Calculated properties

r2SCAN meta-GGA predicts that LaScPd in P4/nmm, tetragonal has a shortest Sc–Pd distance of 2.73 Å and a shortest La–Pd distance of 2.81 Å.

r2SCAN meta-GGA predicts that La$_{11}$Pd$_4$Zn$_9$ in Cmmm, orthorhombic has a nearest-neighbour spacing d(Zn–Zn) of 2.84 Å, a shortest Pd–Zn distance of 2.95 Å, a shortest La–Pd distance of 2.98 Å and a shortest La–Zn distance of 3.22 Å.

r2SCAN meta-GGA gives TiVMoMn in P4mm, tetragonal a shortest V–Mo distance of 2.63 Å, a shortest V–Mn distance of 2.65 Å and a shortest Ti–Mo distance of 2.70 Å.

r2SCAN meta-GGA predicts that Ni4PdAlAs in P4/mmm has a shortest Ni–As distance of 2.31 Å and a shortest Pd–Al distance of 2.60 Å.

r2SCAN meta-GGA gives Co$_2$Ir$_3$ in R$\bar{3}$m, rhombohedral a shortest Co–Ir distance of 2.58 Å.

r2SCAN+U+rVV10 gives CuTa2F12 in P-1 a shortest Ta–F distance of 1.84 Å and a shortest Cu–F distance of 1.89 Å.

r2SCAN+rVV10 gives EuUBr$_6$ in C2/c, monoclinic a shortest U–Br distance of 2.81 Å and a shortest Eu–Br distance of 2.95 Å.

r2SCAN+rVV10 gives C$_{11}$H$_{11}$N$_5$O$_5$ in P$\bar{1}$, triclinic a nearest-neighbour spacing d(C–C) of 1.38 Å.

r2SCAN meta-GGA predicts that SrZn$_3$Sn$_2$ in C2/m, monoclinic has a nearest-neighbour spacing d(Zn–Zn) of 2.45 Å, a shortest Zn–Sn distance of 2.66 Å and a shortest Sr–Zn distance of 3.39 Å.

r2SCAN meta-GGA gives CaNi$_4$As$_2$ in R$\bar{3}$m, rhombohedral a shortest Ni–As distance of 2.34 Å and a shortest Ca–As distance of 2.99 Å.

r2SCAN+rVV10 predicts that Lu2GeI2 in R-3m has a shortest Lu–Ge distance of 2.81 Å and a shortest Lu–I distance of 3.09 Å.

r2SCAN meta-GGA gives CsNa$_2$NpF$_6$ in R3, rhombohedral a shortest Na–F distance of 2.24 Å, a shortest Np–F distance of 2.31 Å and a shortest Cs–F distance of 2.93 Å.

r2SCAN meta-GGA predicts that Ba$_2$RhGa$_7$ in P$\bar{4}$m2, tetragonal has a nearest-neighbour spacing d(Ga–Ga) of 2.56 Å, a shortest Rh–Ga distance of 2.56 Å and a shortest Ba–Rh distance of 3.45 Å.

r2SCAN meta-GGA predicts that Ba2CaPt in Pnna has a shortest Ca–Pt distance of 2.87 Å and a shortest Ba–Pt distance of 3.08 Å.

r2SCAN+rVV10 predicts that C$_{22}$H$_{24}$O$_2$ in P$\bar{1}$, triclinic has a shortest C–H distance of 1.08 Å, a shortest C–O distance of 1.23 Å and a nearest-neighbour spacing d(C–C) of 1.38 Å.

r2SCAN+U predicts that K3PuO4 in Cmmm has a shortest Pu–O distance of 1.96 Å and a shortest K–O distance of 2.66 Å.